Ge5Te6 (#12), treated as non-magnetic by r2SCAN+D4 => E_f 0.00 eV/atom
Mn2Fe3Al4 (#164) by DFT-r2SCAN (remark: not an altermagnet) => spin polarisation of the current along its most favourable direction 0.00 %, maximum altermagnetic spin splitting 0.00 eV, avg. altermagnetic splitting ΔE_avg 0.000 eV